First-principles data

With r²SCAN, we obtain for Pd9Co3Ti3Sc (R-3m, #166) a G-modulus of 87 GPa and a Young's modulus of 226 GPa.